DFT results

1. (112̄0) CGeSiSn surface (space group P3m1, No. 156), 5.6 Å thick film: PET-OMAD-S (machine-learned potential) surface energy 1.1 J/m2
2. (110) AsIn₂P surface (space group I4̄2d, No. 122), 8.6 Å thick film: PET-OMat-S+D3(BJ) (machine-learned potential) surface energy 0.7 J/m2
3. (100) Ge₂NiZr surface (space group Pmn2₁, No. 31), 7.9 Å thick film: RPBE surface energy 1.1 J/m2
4. (101̄0) silver monochloride surface (space group P6₃mc, No. 186), 7.3 Å thick film: RPBE+D3 (remark: doubtful: it includes the strain energy of another functional's geometry) surface energy 0.3 J/m2
5. (112̄0) C₂CrTi surface (space group R3̄m, No. 166), 5.9 Å thick film: optB86b-vdW (remark: doubtful: it includes the strain energy of another functional's geometry) surface energy 3.2 J/m2
6. Ta2AsP (space group Imm2), (010) surface, 10.2 Å film: PBEsol surface energy 2.8 J/m2
7. TaReS2Te2 (space group Imm2), (110) surface, 10.2 Å film: MACE-MPA-0 (machine-learned potential) surface energy 0.4 J/m2
8. (100) orthorhombic zinc silicon nitride surface, 10.5 Å thick film: PBE+D3(BJ) (remark: doubtful: it includes the strain energy of another functional's geometry) surface energy 2.3 J/m2
9. (010) As₅Ga₆P surface (space group Cm, No. 8), 6.1 Å thick film: SevenNet-l3i5 (machine-learned potential) surface energy 0.6 J/m2
10. (010) GeSiW surface (space group Cmcm, No. 63), 12.1 Å thick film: PBE surface energy 1.8 J/m2
11. (001) GeNiRuSi surface (space group P2₁, No. 4), 13.9 Å thick film: PBEsol surface energy 2.2 J/m2
12. (001) C49 titanium disilicide surface (space group Cmcm, No. 63), 8.8 Å thick film: PBEsol (remark: doubtful: it includes the strain energy of another functional's geometry) surface energy 1.8 J/m2
13. tetrataenite (FeNi), (110) surface, 5.2 Å thick film: WC (remark: doubtful: it includes the strain energy of another functional's geometry) surface energy 2.7 J/m2
14. (100) AlN₂Sc surface (space group C2/m, No. 12), 13.1 Å thick film: MACE-MPA-0 (machine-learned potential) surface energy 1.1 J/m2
15. Y2HfGeO7 (space group Cm), (010) surface, 4.6 Å film: PBE (remark: doubtful: it includes the strain energy of another functional's geometry) surface energy 1.3 J/m2
16. (010) TaW₃ surface (space group Cmmm, No. 65), 6.8 Å thick film: PET-OMat-S (machine-learned potential) surface energy 3.0 J/m2
17. (010) Cd₂Se₃TeZn₂ surface (space group Cm, No. 8), 6.3 Å thick film: PBE+D3 (remark: doubtful: it includes the strain energy of another functional's geometry) surface energy 0.4 J/m2
18. (110) AgCdIn surface (space group Fmmm, No. 69), 9.3 Å thick film: LDA surface energy 0.8 J/m2
19. Pt2GaSb (space group Pmn21), (100) surface, 7.6 Å film: PET-MAD-S 1.6 (machine-learned potential) surface energy 1.1 J/m2
20. rock-salt BaTe (space group Fm-3m), (110) surface, 14.7 Å film: PBEsol surface energy 0.6 J/m2
21. (010) TiW₄ surface (space group Fmmm, No. 69), 6.7 Å thick film: PBEsol surface energy 3.4 J/m2
22. (110) FeNiS₄ surface (space group P2/m, No. 10), 5.4 Å thick film: MACE-MPA-0 (machine-learned potential) surface energy 0.3 J/m2
23. rock-salt SrS (space group Fm-3m), (001) surface, 11.8 Å film: PBE (remark: doubtful: it includes the strain energy of another functional's geometry) surface energy 0.3 J/m2
24. CoNiAl2 (space group Pmma), (100) surface, 8.1 Å film: WC (remark: doubtful: it includes the strain energy of another functional's geometry) surface energy 1.9 J/m2
25. (110) metallic silver surface, 4.4 Å thick film: PBEsol (remark: doubtful: it includes the strain energy of another functional's geometry) surface energy 1.2 J/m2; vs observed: Ag (Fm-3m): mean surface energy 1.14 J/m²
26. (111) L12 Cu₃Pd surface, 6.4 Å thick film: PBE surface energy 1.3 J/m2
27. (112̄0) CGa₂S surface (space group R3m, No. 160), 8.8 Å thick film: PBE surface energy 1.0 J/m2
28. LiBeBO3 (space group P-1), (010) surface, 4.0 Å film: PET-OMat-S (machine-learned potential) surface energy 1.2 J/m2
29. (112̄0) CuPt-ordered AlAs₂Ga surface, 16.0 Å thick film: r²SCAN (remark: doubtful: it includes the strain energy of another functional's geometry) surface energy 0.8 J/m2
30. η-AuSn4 (space group Ccce), (001) surface, 9.8 Å film: MACE-MPA-0 (machine-learned potential) surface energy 0.4 J/m2
31. (001) iridium surface, 7.7 Å thick film: PBEsol surface energy 3.3 J/m2
32. (112̄0) trigonal barium silicide surface, 12.2 Å thick film: r²SCAN (remark: doubtful: it includes the strain energy of another functional's geometry) surface energy 0.5 J/m2